HSE run on monoclinic Hf3Zr14WP18 [C2, monoclinic] finished: density of states within about 0.4 eV of the Fermi level = 0.429 states/eV per atom
GGA-PBEsol run on monoclinic HfPt3Pd4 [C2/m, monoclinic], titanium-for-hafnium substitution (Ti_{Hf}), substitution level 1/4 (remark: doubtful: it relaxed to a cell whose proportions differ from the given one's by over 8%) finished: density of states within about 0.4 eV of the Fermi level = 0.845 states/eV per atom
r2SCAN+D3(BJ)-ATM run on Hf4NbS10 [C2/m], P substituting for S (site 3 of 5), 1 in 30 (remark: doubtful: the cells may differ in a second way, such as a distortion that only some of them made, so their differences needn't come from the stated change) finished: density of states within about 0.4 eV of the Fermi level = 0.125 states/eV per atom
BEEF-vdW run on cubic ordered In0.75Ga0.25P [Pm-3m, cubic] finished: density of states within about 0.4 eV of the Fermi level = 0.490 states/eV per atom
r²SCAN run on hexagonal CeNi2Al3 [P6/mmm, hexagonal], potassium-for-cerium substitution (K_{Ce}), substitution level 1/6 finished: density of states within about 0.4 eV of the Fermi level = 1.222 states/eV per atom
LDA (VWN) run on hexagonal ZrRhGa [P-62m, hexagonal] (remark: doubtful: the cell's symmetry or starting geometry may have kept it from a lower structure) finished: density of states within about 0.4 eV of the Fermi level = 0.592 states/eV per atom
HSE run on SrCa2Cu2 [P4/mbm], Na substituting for Sr, 1 in 6 finished: density of states within about 0.4 eV of the Fermi level = 0.567 states/eV per atom
GGA-PBEsol run on trigonal VTaC2 [P3, trigonal], neutral tantalum-site vacancy (v_{Ta}) (site 1 of 3), supercell size: 36 atoms finished: density of states within about 0.4 eV of the Fermi level = 0.521 states/eV per atom
LDA (VWN) run on bcc tantalum finished: density of states within about 0.4 eV of the Fermi level = 1.379 states/eV per atom
r2SCAN+SOC run on CaLa2Pd2 [P4/mbm], neutral Ca interstitial, 30-atom cell finished: density of states within about 0.4 eV of the Fermi level = 0.830 states/eV per atom
r2SCAN+D3(BJ)-ATM run on trigonal Sc3Pd2Al3Si [P31m, trigonal] finished: density of states within about 0.4 eV of the Fermi level = 0.440 states/eV per atom
HSE run on Ba2ScPd4Sb3 [C222] finished: density of states within about 0.4 eV of the Fermi level = 0.424 states/eV per atom
GGA-PBEsol run on tetragonal LaZnSi [I-4m2, tetragonal], neutral lanthanum-site vacancy (V_{La}) (next to 8 Si and 4 Zn), supercell size: 30 atoms finished: density of states within about 0.4 eV of the Fermi level = 0.561 states/eV per atom
GGA-PBEsol run on monoclinic EuTiO3Cl [C2/m, monoclinic] finished: density of states within about 0.4 eV of the Fermi level = 1.092 states/eV per atom, spin polarisation near the Fermi level = 99.88 %, largest spin moment on one atom = 6.021 μB
r²SCAN run on trigonal Ca3Mg2Au3 [P-31m, trigonal], neutral calcium-site vacancy (V_{Ca}), supercell size: 48 atoms finished: density of states within about 0.4 eV of the Fermi level = 0.490 states/eV per atom
GGA-PBEsol run on Ta2W3C5 [P-6m2], neutral W-on-Ta antisite, 40-atom cell finished: density of states within about 0.4 eV of the Fermi level = 0.397 states/eV per atom
HSE run on LaCoAl6 [P4/mmm], Zn substituting for Al (5-fold site), 1 in 24 finished: density of states within about 0.4 eV of the Fermi level = 0.293 states/eV per atom
HSE run on monoclinic Co2Pd3Ni [Cm, monoclinic], gallium-for-nickel substitution (Ga_{Ni}), substitution level 1/6 finished: density of states within about 0.4 eV of the Fermi level = 0.341 states/eV per atom, spin polarisation near the Fermi level = -31.04 %
HSE run on orthorhombic La5Ge2Te [Fmmm, orthorhombic], neutral tellurium self-interstitial (Te_{i}), supercell size: 32 atoms finished: density of states within about 0.4 eV of the Fermi level = 0.675 states/eV per atom
optB88-vdW run on hexagonal LaCo2 [P6/mmm, hexagonal] finished: density of states within about 0.4 eV of the Fermi level = 1.099 states/eV per atom, spin polarisation near the Fermi level = -47.95 %, largest spin moment on one atom = 0.698 μB
HSE run on trigonal VW3CN3 [P3m1, trigonal] finished: density of states within about 0.4 eV of the Fermi level = 0.361 states/eV per atom
LDA run on monoclinic Sc3Cu6Ga5 [C2/m, monoclinic] finished: density of states within about 0.4 eV of the Fermi level = 0.507 states/eV per atom
vdW-DF2 run on trigonal Hf5ZrC4N2 [P3m1, trigonal], sulfur-for-carbon substitution (S_{C}) (site 1 of 4), substitution level 1/16 finished: density of states within about 0.4 eV of the Fermi level = 0.203 states/eV per atom
r2SCAN+SOC run on trigonal TaWMo2P4 [P3m1, trigonal], antimony-for-phosphorus substitution (Sb_{P}) (next to 3 Mo and 3 Ta), substitution level 1/16 finished: density of states within about 0.4 eV of the Fermi level = 0.398 states/eV per atom
optB86b-vdW run on trigonal TaSn3S7Se [P3m1, trigonal], neutral antisite selenium on the tin sublattice (Se_{Sn}) (site 3 of 3), supercell size: 36 atoms finished: density of states within about 0.4 eV of the Fermi level = 0.226 states/eV per atom
r²SCAN run on rhombohedral KCd4As3 [R-3m, rhombohedral], selenium-for-arsenic substitution (Se_{As}) (8-fold site), substitution level 1/12 finished: density of states within about 0.4 eV of the Fermi level = 0.116 states/eV per atom
AM05 run on Ti3ZnO [Cmcm], neutral Zn vacancy, 30-atom cell finished: density of states within about 0.4 eV of the Fermi level = 0.810 states/eV per atom
HSE12 run on orthorhombic Nb5B2P [Fmmm, orthorhombic], carbon-for-phosphorus substitution (C_{P}), substitution level 1/4 (remark: doubtful: the average over energy may be far from the value at the Fermi level itself, and can even change the other way) finished: density of states within about 0.4 eV of the Fermi level = 0.166 states/eV per atom
vdW-DF2 run on V2MoRu [P4/mmm], neutral V-on-Ru antisite, 32-atom cell finished: density of states within about 0.4 eV of the Fermi level = 0.693 states/eV per atom
mBEEF run on VRuRhZn [F-43m] finished: density of states within about 0.4 eV of the Fermi level = 0.505 states/eV per atom
rMS-RPBEl run on MgIrP [Pnma], Zn substituting for Mg, 1 in 8 finished: density of states within about 0.4 eV of the Fermi level = 0.307 states/eV per atom
GGA-PBEsol run on hexagonal YNi2In [P63/mmc, hexagonal], neutral nickel-site vacancy (V_{Ni}), supercell size: 32 atoms finished: density of states within about 0.4 eV of the Fermi level = 0.693 states/eV per atom